First-principles data

cubic nickel iron sulfide Ni3FeS4 in P-43m, No. 215 | DFT (r2SCAN) | cell volume per atom 17.1 Å3/atom